DFT results

| Crystal | Space group | System | Functional | Remark | Result |
|---|---|---|---|---|---|
| CoSi2 | Fm-3m, cubic | Cr diffusing by the vacancy mechanism, occupying the Co lattice site, associated with a missing Co atom | PBEsol on r²SCAN geometries | not checked against measurements; an upper bound; activation energies built on it missed their lab check | migration barrier in all three dimensions 2.50 eV; maximum saddle-point energy of the dopant-moving jumps, with the lowest dopant–vacancy pair as zero 2.32 eV |
| Nb4N3 | I4/mmm, tetragonal | La diffusing by the vacancy mechanism, occupying the Nb lattice site, associated with a missing Nb atom | optB86b-vdW on r²SCAN geometries | not checked against measurements | E_b(solute–vacancy), with E_b > 0 for attraction 0.15 eV |
| substrate-free HfO2 film with a thickness of 4 cation layers, cut parallel to the (111) plane of the polar Pca21 crystal | - | c-axis polarization, 45 Å² cell, 4 H2O added to each surface, 1 H⁺ relocated from the positively poled to the negatively poled surface | r²SCAN on r²SCAN+rVV10 geometries | not checked against measurements; some molecules are loosely bound and turn easily; sensitive to the arrangement of H | difference in vacuum energy level, positively poled face minus negatively poled face 0.85 eV |
| homogeneous gas-phase protolytic reaction between ZrCl4 and CH3SH producing Zr(CH3S)Cl3 and HCl | - | - | PW6B95-D3(BJ)//ωB97X-D3(BJ) | the same calculation in ωB97M-V missed its lab check on activation energies; the saddle lies below the separated products | enthalpy of activation at 298 K (singlet pathway, from separated reactants) 55.1 kJ mol⁻¹ |
| cleavage of the Ta–O bond by HF in water for the TaO(OH)2-OTaO(OH)2 cluster model of Ta2O5 | - | 4 extra explicit H2O, [etchant] = 1 M, incoming ligand coordinates to the metal first | LC-ωPBE-D3(BJ)/SMD//B3LYP-D4 | this method missed its lab check; the change with temperature is unreliable; the vibrations don't confirm a saddle; the metal has fewer neighbors than in many solids, so may react far more easily than its film; the metal may hold too few waters; ωB97M-V's barriers on metals are below measured ones; forms with a further bridge, which can be much lower, were left out | log10(k_Eyring/s⁻¹) per bond at 80 °C with 1 mol/L etchant 2.8 |
| pristine α-Al2O3(0001) | - | ordered monolayer of the thiol C7H8S (R-SH → RS* + H*, R = benzyl, H* on a surface anion), coverage 5.11 molecules nm⁻², 2 per surface cell | rev-vdW-DF2 | this kind of calculation missed its lab check; such changes were mostly too negative | work function shift relative to the uncoated surface, from the vacuum potential step in the absence of band bending 0.93 eV |
| V_O–H complex near the SiO2/polar GaN interface | - | amorphous SiO2 on GaN(0001) (Ga face), interface no. 1, 1.2 Å from the interface into the SiO2 | HSE06 | one site in one model | M_tot (spin) for charge state -1 0.00 μ_B; shortest bond distance from the H atom, to a neighbouring Si, charge state -1 1.684 Å; q_IAO(H), charge state -1 -0.15 e |
| O-site-doped InGaZnO4 (R3m, Se/(Se + O) = 1.56 at.%, N_Se = 7.7×10²⁰ cm⁻³) | - | separate Ga and Zn layers, neutral dopants (periodic supercell), site neighbored by 1 Ga and 3 Zn, pristine r2SCAN lattice, site symmetry 3m, spin-orbit coupling excluded | r2SCAN | not checked against measurements; another form is close in energy, and other methods may prefer it | doped-to-undoped conduction band velocity ratio at the filling level for one electron per dopant, corrected for supercell band folding 1.02; Bloch character of the unfolded conduction band at the filling level for one electron per dopant atom 97 %; projection of the conduction band onto Se atoms at the Fermi energy for one electron per dopant atom 1.3 %; percentage contribution of the replaced atom to the undoped conduction band, at the level it would fill to if each dopant gave one electron 0.7 % |
| bare TiN(100) | - | surface Ti atom (bonded to 5 N, and to Al of the adsorbate; 0.1 Å below the adsorbate-free surface's top heavy atom) beside the adsorbed product of the step AlMe3 → AlMe2* + Me*, coverage 0.86 per nm² | PBEsol ΔSCF on r²SCAN+rVV10 geometries | its lab check passed, but had no case like this; the program warned about the relaxation's electronic state; the product may have lower forms | Ti 2p3/2 BE shift from the substrate signal -0.13 eV |
| In3AlAs4 | P-43m, cubic | Pd atom occupying an In lattice site (Pd_{In}), chemically ordered alloy | DD-RSH-CAM | - | lowest value of q among the stable charge states -1 e |
| the reaction Al(EtCp)(CH3)2* → Al(EtCp)(CH3)* + CH3* on Al-terminated NiAl(100) | - | - | rev-vdW-DF2 | this method missed its lab check; an adsorbate's ring lies on the surface, and has nearly left its metal | barrier height from the adsorbed reactant to the transition state 0.48 eV |
| BF3 on clean GaAs(110) | - | molecularly adsorbed at 0.74 per nm² | r²SCAN+rVV10 | - | surface deformation energy 0.16 eV; deformation energy of the adsorbate 1.02 eV; adsorbate-surface interaction energy relative to the deformed fragments -1.71 eV; E_c^nl contribution to E_ads -0.20 eV; change in zero-point energy upon adsorption -0.01 eV; highest harmonic wavenumber of the adsorbate 1261 cm^-1 |
| oxygen vacancy near the Al2SiO5/GaN(0001) interface | - | 3.3 Å into amorphous Al2SiO5 from interface 1 (Ga face, (0001), of GaN against Al2SiO5), site bonded to 2 Al + 1 Si | HSE06 | one site in one model; includes a wider rearrangement of the stack; not converged with the cell's size; a lower structure may be missing; this method missed its lab check; includes rebonding | configuration coordinate displacement ΔQ for the +2/0 transition 19.0 amu^½ Å |
| TiSi2 | Cmcm, orthorhombic | Zn diffusing by the vacancy mechanism, on the Si site, paired with a V_Si, axes a < c < b, rich limits from the pure elements or spontaneous vacancy formation, competing phases ignored | PBEsol on r²SCAN geometries | the same calculation in r2SCAN missed its lab check; diffusion in real samples may be far faster | Q with thermal equilibrium vacancies (Ti-rich limit) 0.95 eV; Q with thermal equilibrium vacancies (Si-rich limit) 1.96 eV |
| in-diffusion of O at Ni-terminated δ-Ni2Si(100) | - | lattice setting b < a < c, most weakly held atom of the O overlayer at 9.6 × 10¹⁴ atoms/cm² (5 per cell), the remaining atoms left on the surface, initial state the most stable surface site, final state the most stable site at depth ≤ 2.15 Å | r²SCAN+rVV10 on rescaled rev-vdW-DF2 geometries | not checked against measurements; metastable, as a structure with another adatom moved lies lower; magnetic, but relaxed without spin; the highest saddle may be that of a move along the surface; the saddle leads to a state with another adatom moved | overall activation energy (no ZPE) 0.56 eV |
| the reaction Mo(C6H6)2* → Mo(cyclo[CCHCHCHCHCH])(C6H6)* + H* on Mo(321) precovered with 1.2 C6H6 per nm² | - | 1.67 nm² cell | harmonic transition-state theory on RPBE//rev-vdW-DF2 | an adsorbate's ring lies on the surface, and has nearly left its metal; DFT didn't follow the whole path; may be too fast, as any rise to the separated fragments isn't counted | log10 k_f(200 °C) in s⁻¹ 7.0; log10 k_f(300 °C) in s⁻¹ 8.0; log10 k_f(400 °C) in s⁻¹ 8.7 |